Formula & Space group & Case & Functional & Remark & Result \\
\hline
HgBaSe2 & Pmc21, No. 26 & mercury-on-barium antisite, Wyckoff site 2a, x = 0, y = 0.39, z = 0.32 & r²SCAN+rVV10 with HSE06 band edges & - & unpaired electrons (charge +2) 0.00; unpaired electrons (charge 0) 0.00; unpaired electrons (charge -1) 1; unpaired electrons (charge -2) 0.00 \\
CuLa3SiS7 & P63, No. 173 & nitrogen at the sulfur position, Wyckoff position 6c at (0.12, 0.59, 0.28) & r²SCAN with HSE06 band edges & - & unpaired electrons (charge +1) 0.00; unpaired electrons (charge 0) 1; unpaired electrons (charge -1) 0.00 \\
Pr5Si2O17Se3F & P-1, No. 2 & chlorine at the oxygen position, Wyckoff position 2i (0.36, 0.67, 0.09) & r²SCAN with HSE06 band edges & - & unpaired electrons (charge +1) 0.00; unpaired electrons (charge 0) 1; unpaired electrons (charge -1) 0.00 \\
Mg5SeS4 & I4/mmm & S on Se's site & r²SCAN with HSE06 band edges & Its formation energy is below zero at every Fermi level, so either the crystal takes up this defect in bulk, or a competing phase that would limit it isn't listed & unpaired electrons (charge +1) 1; unpaired electrons (charge 0) 0.00 \\
BaTiF6 & R-3m & Ta on Ti's site & r²SCAN with HSE06 band edges & further charges may be stable & unpaired electrons (charge +1) 0.00; unpaired electrons (charge 0) 1 \\
ordered Ga0.5Al0.5P & R3m, No. 160 & gallium vacancy & r²SCAN with HSE06 band edges & further charges may be stable & unpaired electrons (charge +3) 0.00; unpaired electrons (charge +2) 1; unpaired electrons (charge +1) 0.00; unpaired electrons (charge -1) 2; unpaired electrons (charge -2) 1; unpaired electrons (charge -3) 0.00 \\
zinc-blende indium phosphide & F-43m, No. 216 & boron at the phosphorus position & r²SCAN+rVV10 with HSE06 band edges & further charges may be stable & unpaired electrons (charge -1) 1; unpaired electrons (charge -2) 0.00 \\
Pb6B10O21 & P-1, No. 2 & lead vacancy, Wyckoff position 2i (0.34, 0.14, 0.7) & r²SCAN with HSE06 band edges & further charges may be stable & unpaired electrons (charge -1) 1; unpaired electrons (charge -2) 0.00 \\